First-principles data

With HSE06 hybrid DFT, we obtain for N on O's site next to N on O's site in HfSiO4 (I41/amd) (charge -1, spin 1/2, about C1 symmetry, nucleus: Si with 3 O at 1.62 to 1.63 Å and 1 N at 1.70 Å, 1.7 Å from the atom with the most spin) (remark: this charge is never the stable one; the isotropic part lacks core polarization) a ²⁹Si HFC A_xx (principal value of smallest magnitude) of 29.3 MHz, a median-magnitude eigenvalue of A(²⁹Si) of 31.0 MHz and a largest-magnitude principal value of the ²⁹Si hyperfine tensor of 33.3 MHz.
With HSE06 hybrid DFT, we obtain for indium at a substitutional site neighboring cobalt in an interstitial position in silicon-I (charge 0, spin 1, about C3v symmetry, nucleus: Si with 4 Si at 2.34 to 2.37 Å, 4.53 Å from the atom with the most spin, mean of 6 alike) (remark: the isotropic part lacks core polarization) a ²⁹Si HFC A_xx (principal value of smallest magnitude) of -3.88 MHz, a median-magnitude eigenvalue of A(²⁹Si) of -4.09 MHz and a largest-magnitude principal value of the ²⁹Si hyperfine tensor of -5.30 MHz.
Calculations on manganese in an interstitial position in zinc-blende Si0.5Ge0.5 (an ordered alloy, charge 0, spin 3/2, about C3v symmetry, nucleus: Si with 4 Ge at 2.39 to 2.48 Å and 1 Mn at 2.45 Å, 2.45 Å from the atom with the most spin, mean of 3 alike) with HSE06 hybrid DFT (remark: the ground state is unsure; the isotropic part lacks core polarization) yield a ²⁹Si HFC A_xx (principal value of smallest magnitude) of 27.4 MHz, a median-magnitude eigenvalue of A(²⁹Si) of 27.5 MHz and a largest-magnitude principal value of the ²⁹Si hyperfine tensor of 33.5 MHz.
Calculations on silicon-site aluminum neighboring lithium in an interstitial position in α-quartz silica (P3221) (charge -1, spin 1/2, about C1 symmetry, nucleus: Si with 4 O at 1.65 to 1.73 Å, with the most spin) with HSE06 hybrid DFT (remark: this charge is never the stable one; the isotropic part lacks core polarization) yield a ²⁹Si HFC A_xx (principal value of smallest magnitude) of -360 MHz, a median-magnitude eigenvalue of A(²⁹Si) of -366 MHz and a largest-magnitude principal value of the ²⁹Si hyperfine tensor of -433 MHz.